Computed values

ScCu$_2$InO$_4$ (C2/m)
functional: HISS
calculated largest gap near E$_F$: 3.366 eV
calculated energy separation between the highest filled and lowest empty states: 3.366 eV

Fe$_3$PtNi$_4$ (I4/mmm), neutral vacant Fe site (next to 4 Fe and 8 Ni), 32-atom cell
functional: r²SCAN
density of states N(E) averaged over approximately E$_F$ ± 0.4 eV: 0.555 states/eV per atom
spin polarisation of the electronic states near the Fermi level: -49.05 %
net magnetic moment of the simulation cell (spin only): 47.14 μB
highest spin moment of any atom: 3.264 μB

CaHgBr2 (R-3m)
functional: LDA
remark: doubtful: it relaxed to a cell whose proportions differ from the given one's by over 8%
formation energy per atom: -1.7 eV/atom

NbVMo3 (C2/c), Fe substituting for Mo (next to 7 Mo, 6 Nb and 1 V), 1 in 18
functional: PBEsol
substitutional energy: 0.6 eV

BaBiS$_2$F(100) slab (P4/nmm), 6.3 Å film
functional: LDA
calculated band gap E$_g$: 0.2 eV

Al$_2$NP (Pmc2$_1$), O-for-N substitution, 1 in 16
functional: MACE-MPA-0 (machine-learned potential)
substitutional energy: -1.9 eV

MgZn$_3$S$_2$Se$_2$ (Pm), neutral Mg on the Zn site (site 3 of 3), 32-atom cell, from the pure elements
functional: PBEsol
defect formation energy: -1.1 eV

CdPbAsP (Cc), (010) surface, 4.3 Å film
functional: r2SCANh
electron affinity χ: 4.1 eV

LiUN$_2$(001) slab (I4$_1$/amd), 11.0 Å film
functional: PBEsol+SOC
remark: doubtful
E$_{surf}$: 0.9 J/m2

MgZn$_4$Se$_4$Te(010) slab (Imm2), 4.1 Å film
functional: HSE12
electron affinity χ: 2.9 eV

Ti2Te (I4/mmm), (110) surface, 12.3 Å film
functional: PBEsol
work function: 3.7 eV

Ca$_2$AuZn$_4$Si$_3$ (P-4m2), Zr-for-Ca substitution, 1 in 8
functional: r²SCAN
a-axis length: 4.090 angstrom
c lattice constant: 10.66 angstrom
avg. dopant–NN distance (16 neighbors): 3.201 angstrom
ΔV/V (per-atom volumes): -1.323 %

MgCd2S2Se (Imm2), Bi substituting for Se, 1 in 5
functional: PBEsol
net magnetic moment of the simulation cell (spin only): 1 μB
highest spin moment of any atom: 0.256 μB

MgAgCu(001) slab (P4/nmm), 10.0 Å film
functional: r²SCAN
density of states N(E) averaged over approximately E$_F$ ± 0.2 eV: 0.350 states/eV per atom

Ag$_7$In$_2$Sn (Cm)
functional: GAM
formation energy per atom: -0.1 eV/atom

KNa7O4 (Imm2)
functional: SevenNet-0+D3(BJ) (machine-learned potential)
formation energy per atom: -1.3 eV/atom

CaMgAu$_4$In$_2$(11-20) slab (R-3m), 7.1 Å film
functional: r²SCAN
average distance from each atom to its closest neighbor: 2.840 angstrom
film thickness measured between the outermost atomic centers: 4.992 angstrom
minimum distance between any two atoms: 2.714 angstrom

Fe$_4$B$_3$(001) slab (C2/c), 3.7 Å film
functional: PBEsol
E$_{surf}$: 3.8 J/m2

Sc$_5$IrPt$_4$(101) slab (P4/mmm), 12.8 Å film
functional: vdW-DF-cx
work function: 3.1 eV

Cu$_2$O(101) slab (P4$_3$2$_1$2), 7.0 Å film
functional: BEEF-vdW
remark: doubtful: the cells may differ in a second way, such as a distortion that only some of them made, so their differences needn't come from the stated change
ionization energy: 5.3 eV
expt.: Cu2O (Pn-3m): ionisation energy = 5.15 eV (photoemission threshold)

Ti$_2$CoPdGe$_2$ (Amm2), Cu-for-Co substitution (next to 4 Ge, 2 Pd and 6 Ti), 1 in 6
functional: SevenNet-l3i5 (machine-learned potential)
substitutional energy: 0.3 eV

HfTa$_3$C$_2$As$_2$(11-20) slab (P3m1), 8.3 Å film
functional: HSE06
work function: 4.1 eV

ZrI$_2$, neutral vacant I site (site 2 of 2) in a sheet, 36-atom cell
functional: PBEsol
z$_{max}$ − z$_{min}$ of the atomic positions: 4.401 angstrom
mean outward relaxation of the nearest neighbours around the defect: 0.027 angstrom
maximum host-atom displacement: 0.133 angstrom

Fe$_2$Co$_3$ (R-3m)
functional: EAM (force field)
remark: not the ground state
atomic volume: 11 Å³ per atom